Computed values

Calculations on Ca2NH (space group No. 166) with PET-OMAD-S (machine-learned potential) yield an enthalpy of formation of -0.89 eV per atom.